DFT results

Ag(111) (clean surface), ordered monolayer of the carboxylic acid C12H22O2 (R-COOH → RCOO* + ½ H2, R = undec-10-enyl), 4.63 molecules/nm², 1 per cell by rev-vdW-DF2 (remark: this kind of calculation missed its lab check; such tilts were far too large) → chain tilt with respect to the substrate normal 36 degrees